Hf6Al3CN2 (C2/m) | HISS (remark: doubtful) | mixing energy relative to Hf2AlN and Hf2AlC in the R-3m structure: -26.13 meV/atom